EAM (force field) predicts that the (100) face of orthorhombic Ta2W [#69] (8.1 Å film) has a surface energy of 2.53 J/m^2. PBEsol predicts that the (11-20) surface of CdZn2SSe2 [P3m1] (4.0 Å film) has a surface energy of 0.34 J/m^2. PBE predicts that the (11-20) face of rhombohedral RuPdSi4 [#166] (6.0 Å film) has a surface energy of 1.15 J/m^2. WC predicts that the (110) surface of Fe2PtNi [Pmmm] (4.2 Å film) (remark: doubtful: it includes the strain energy of another functional's geometry) has a surface energy of 2.39 J/m^2. LDA gives the (100) face of monoclinic Pd2HgCoO4 [#12] (17.7 Å film) a surface energy of 2.08 J/m^2. PET-OMat-S (machine-learned potential) predicts that the (110) face of tetragonal ZrCrRu2 [#123] (8.9 Å film) has a surface energy of 1.78 J/m^2. PBEsol predicts that the (110) face of half-Heusler TiFeSb (6.2 Å film) has a surface energy of 1.75 J/m^2. PBEsol predicts that the (100) face of tetragonal KNa2AsO4 [#121] (14.3 Å film) has a surface energy of 0.52 J/m^2. PBEsol gives the (110) face of osbornite (TiN) (4.5 Å film) (remark: doubtful: it includes the strain energy of another functional's geometry) a surface energy of 3.26 J/m^2. PBE gives the (001) face of anti-rutile Ti2N (7.5 Å film) (remark: doubtful: it includes the strain energy of another functional's geometry) a surface energy of 2.71 J/m^2. PBE predicts that the (11-20) surface of CdSiN2 [R3m] (7.9 Å film) has a surface energy of 0.28 J/m^2. PBE predicts that the (11-20) surface of Al2NP [P3m1] (7.0 Å film) has a surface energy of 0.35 J/m^2. r2SCAN gives the (010) face of monoclinic ordered NbAs1.5P0.5 [#8] (8.3 Å film) a surface energy of 1.71 J/m^2. PBEsol predicts that the (10-10) face of dhcp K [#194] (4.1 Å film) (remark: doubtful: it includes the strain energy of another functional's geometry) has a surface energy of 0.12 J/m^2. Experimentally, K (bcc, Im-3m) has a mean surface energy of 0.149 J/m². PBE predicts that the (10-10) face of rhombohedral ordered Ta0.5Nb0.5C [#166] (4.6 Å film) has a surface energy of 3.40 J/m^2. rigid-ion Morse (force field) gives the (001) surface of rutile GeO2 [P42/mnm] (5.8 Å film) a surface energy of 1.75 J/m^2. PBE predicts that the (010) face of orthorhombic TaNbWC3 [#44] (6.7 Å film) has a surface energy of 1.42 J/m^2. PBE predicts that the (10-10) face of alpha-GaN (5.6 Å film) has a surface energy of 1.40 J/m^2. r2SCAN predicts that the (11-20) face of rhombohedral AlGaO3 [#161] (9.7 Å film) (remark: doubtful: it includes the strain energy of another functional's geometry) has a surface energy of 1.96 J/m^2. PBEsol gives the (11-20) face of hexagonal Co3Si2 [#187] (5.6 Å film) a surface energy of 2.16 J/m^2. PBE predicts that the (001) face of orthorhombic Ca2Sn (9.6 Å film) has a surface energy of 0.93 J/m^2. PBE gives the (10-10) face of hexagonal Ta5NbN6 [#189] (4.5 Å film) (remark: doubtful: it includes the strain energy of another functional's geometry) a surface energy of 3.37 J/m^2. LDA gives the (11-20) face of rhombohedral ordered ZnS0.5Se0.5 [#160] (7.8 Å film) (remark: doubtful: it includes the strain energy of another functional's geometry) a surface energy of 0.56 J/m^2. vdW-DF-cx gives the (010) face of orthorhombic ordered Mg0.25Cd0.25Zn0.5O [#38] (11.8 Å film) (remark: doubtful: it includes the strain energy of another functional's geometry) a surface energy of 2.65 J/m^2.